Simulation summary

lanthanum silver sulfide La5AgS8 in I-4 by HSE06 hybrid DFT → theoretical least direct gap 2.81 eV, theoretical band gap with spin-orbit coupling 2.44 eV
Cu2Te2O5Br2 in P-4 by r²SCAN+U → theoretical least direct gap 1.62 eV, theoretical band gap with spin-orbit coupling 1.55 eV